DFT results

Within PBEsol + transition-state theory with r2SCAN vibrations, the Al vacancy on Al-terminated D513 Ni2Al3(10-10) (ideal cut, lowest-energy termination) (remark: the same calculation in r2SCAN missed its lab check on pure metals' adatoms) is found to have a log10 of the defect's own diffusion coefficient in cm²/s at 300 °C (along [010]) of -14.7, a log10 of the surface mass-transport diffusivity δD in cm³/s at 100 °C (along [010], stoichiometric crystal) of -41.3, a log10 of the surface mass-transport diffusivity δD in cm³/s at 300 °C (along [010], stoichiometric crystal) of -30.0 and a log10 of the surface mass-transport diffusivity δD in cm³/s at 400 °C (along [010], stoichiometric crystal) of -26.8. A Lu monovacancy (VLu) in Al2Lu (Fd-3m, #227) was studied in r2SCAN + transition-state theory with r2SCAN vibrations (remark: this method missed its lab check on diffusion in compounds), where its log10 of the defect's own diffusion coefficient in cm²/s at 300 °C equals -10.6. Within PBEsol + transition-state theory with r2SCAN vibrations, the Cu vacancy on Al/Cu-terminated C2/m CuAl(100) (ideal cut, lowest-energy termination, cell with β = 125°) (remark: the same calculation in r2SCAN missed its lab check on pure metals' adatoms; this ideal face wouldn't be stable in equilibrium) is found to have a log10 of the defect's own diffusion coefficient in cm²/s at 300 °C (along [0-10]) of -10.1. Within r2SCAN + transition-state theory with r2SCAN vibrations, Ni vacancy in NiSi (Pnma) (remark: this method missed its lab check on diffusion in compounds; a lower path may exist) is found to have a log10 of the defect's own diffusion coefficient in cm²/s at 300 °C (along b) of -19.8. A Cu monovacancy (VCu) in Cu3Al (Pmmn, #59) (a < b setting) was studied in RPBE + transition-state theory with r2SCAN vibrations (remark: the same calculation in r2SCAN missed its lab check on diffusion in compounds), where its log10 of the defect's own diffusion coefficient in cm²/s at 300 °C (along c) equals -8.0. Within r2SCAN + transition-state theory with r2SCAN vibrations, an adsorbed Pd atom on Pd-terminated Pd2Si(10-11) (Fe2P structure) (most stable termination, unreconstructed) (remark: this method missed its lab check on pure metals' adatoms; the vibrations may not be converged with the k-points; the crystal distorts easily, so it may depend on the cell; may be far off, as the crystal is nearly unstable; the path runs obliquely to this direction) is found to have a log10 of the defect's own diffusion coefficient in cm²/s at 300 °C (across [010]) of -11.2, a log10 of the surface mass-transport diffusivity δD in cm³/s at 100 °C (across [010], stoichiometric crystal) of -25.3, a log10 of the surface mass-transport diffusivity δD in cm³/s at 300 °C (across [010], stoichiometric crystal) of -19.9 and a log10 of the surface mass-transport diffusivity δD in cm³/s at 400 °C (across [010], stoichiometric crystal) of -18.3. A Si monovacancy (VSi) in dizirconium silicide (I4/mcm, #140) was studied in PBEsol + transition-state theory with r2SCAN vibrations (remark: the same calculation in r2SCAN missed its lab check on diffusion in compounds; a lower path may exist), where its log10 of the defect's own diffusion coefficient in cm²/s at 300 °C (in the basal plane) equals -49.3. Within r2SCAN + transition-state theory with r2SCAN vibrations, the Al adatom on Al/Sc-terminated C15 Al2Sc(110) (most stable termination, unreconstructed) (remark: this method missed its lab check on pure metals' adatoms; a lower path may exist; uses lower magnetic states in which it wasn't relaxed; this ideal face wouldn't be stable in equilibrium) is found to have a log10 of the defect's own diffusion coefficient in cm²/s at 300 °C (across [-110]) of -18.0. Within r2SCAN + transition-state theory with r2SCAN vibrations, interstitial Al (Al_{i}) in Al3Ir (P6_3/mmc, #194) (remark: this method missed its lab check on diffusion in compounds; may depend on the cell's size; may not be converged with the cell's size; uses lower magnetic states in which it wasn't relaxed; the crystal distorts easily, so it may depend on the cell; an unusually large prefactor, for which the harmonic approximation is untested) is found to have a log10 of the defect's own diffusion coefficient in cm²/s at 300 °C (along c) of -12.7. Within r2SCAN + transition-state theory with r2SCAN vibrations, adsorbed atomic Si on the Si/Zr-terminated surface of (001)-oriented C49 ZrSi2 (unreconstructed surface) (remark: this method missed its lab check on pure metals' adatoms; uses lower magnetic states in which it wasn't relaxed; this ideal face wouldn't be stable in equilibrium) is found to have a log10 of the defect's own diffusion coefficient in cm²/s at 300 °C (along [100]) of -6.0. Within PBEsol + transition-state theory with r2SCAN vibrations, an adsorbed Lu atom on Lu-terminated LuSi(010) (CrB structure) (most stable termination, unreconstructed) (remark: the same calculation in r2SCAN missed its lab check on pure metals' adatoms; uses lower magnetic states in which it wasn't relaxed; this ideal face wouldn't be stable in equilibrium) is found to have a log10 of the defect's own diffusion coefficient in cm²/s at 300 °C (across [001]) of -10.4, a log10 of the surface mass-transport diffusivity δD in cm³/s at 100 °C (across [001], stoichiometric crystal) of -55.5, a log10 of the surface mass-transport diffusivity δD in cm³/s at 300 °C (across [001], stoichiometric crystal) of -39.2 and a log10 of the surface mass-transport diffusivity δD in cm³/s at 400 °C (across [001], stoichiometric crystal) of -34.7. Within RPBE + transition-state theory with r2SCAN vibrations, an Al monovacancy (VAl) in Al3Ni (Pnma, #62) (remark: the same calculation in r2SCAN missed its lab check on diffusion in compounds) is found to have a log10 of the defect's own diffusion coefficient in cm²/s at 300 °C (along c) of -5.2.